GaTeI (Pnnm) by HSE06+D3 → formation energy -0.48 eV/atom
Ca(ClO<sub>2</sub>)<sub>2</sub> (C2/m) by HSE06, on the structure from r2SCAN+rVV10 → electronic permittivity in HSE06 3.02
HfMoSi (P-62m) by r2SCAN, for the best-conducting or the mean polarisation → energy of the lowest plasmon for the best-conducting or the mean polarisation 20.74 eV
ScRu2Al (Fm-3m) by PBEsol → mean linear thermal expansion at 300 K in the full quasi-harmonic approximation by PBEsol 9.7 10⁻⁶/K, share of the other modes' expansion at 300 K that stiffening modes cancel, by PBEsol 0.0 %, mismatch with 8 × 10⁻⁶/K of the mean linear thermal expansion from 300 to 1000 K by PBEsol 2.1 10⁻⁶/K